Simulation summary

Si(111), each top Si atom capped by one F, after adsorption of 1.7 F nm⁻², surface area of 1.15 nm² per cell by r2SCAN+rVV10 (remark: a rebuilt layer, which a real surface needn't reach) => number of broken back bonds in the cell 2